First-principles data

crystal	system	theory	remark	result
amorphous 1:1:2 indium-gallium-zinc oxide	Zn atom (bonded to 5 O; 3.31 Å from the defect) at an O vacancy (charge 0; the missing O was bonded to 2 Ga and 1 Zn; nearest metals Ga at 1.5 Å, Ga at 1.8 Å, Ga at 3.2 Å, Zn at 3.3 Å and Zn at 3.4 Å)	r2SCAN	such values missed their lab check; a learned potential made the glass; includes a lasting rearrangement of the glass	QCC C_Q for Zn-67 -23.5 MHz; ηQ 0.36
In-Zn-O in the amorphous phase (In:Zn at. ratio 1:2)	Zn atom (bonded to 4 O; 2.98 Å from the defect) (the higher in coupling of 2 such) at an O vacancy (charge 0; the missing O was bonded to 2 In and 2 Zn; nearest metals In at 1.5 Å, Zn at 1.9 Å, In at 2.6 Å, Zn at 3.0 Å and Zn at 3.0 Å)	r2SCAN	such values missed their lab check; a learned potential made the glass; the sign means little, as η is near 1	QCC C_Q for Zn-67 25.8 MHz; ηQ 1
In-Zn-O in the amorphous phase (In:Zn at. ratio 1:3)	Zn atom (bonded to 4 O at 1.91 to 2.05 Å), melt-quench model no. 1, without defects	LAK on r2SCAN geometries	such values missed their lab check; a learned potential made the glass	QCC C_Q for Zn-67 22.1 MHz
underdense amorphous InGaZnO4 of density 5.53 g/cm³	Zn atom (neighbours O at 1.95, 1.96, 1.98 and 2.09 Å; nearest metal Zn at 2.89 Å; 2.54 Å from the defect) at interstitial H (charge +1; as a hydroxyl; nearest metals Zn at 2.5 Å, In at 2.6 Å, Zn at 2.6 Å, Ga at 2.7 Å and Zn at 2.9 Å)	LAK on r2SCAN geometries	such values missed their lab check; a learned potential made the glass; the structure isn't a minimum in HSE06; includes a lasting rearrangement of the glass	QCC C_Q for Zn-67 26.8 MHz; ηQ 0.76